Computed values

| crystal | case | theory | remark | kH/kD for the reverse reaction at 125 °C | kH/kD for the reverse reaction at 400 °C |
|---|---|---|---|---|---|
| O vacancy in the interfacial region between an amorphous Al2O3 film and the ZnO(11-20) substrate | 5.3 Å into the amorphous Al2O3 from interface 1, total charge +2, reaction: H in the O vacancy + H on a nearby anion → the vacancy + H2 | r2SCAN + harmonic transition-state theory | one path at one site in one model; only H's modes are counted, with one too many at the saddle; no tunnelling; not checked against measurements | 1.1 | 1.2 |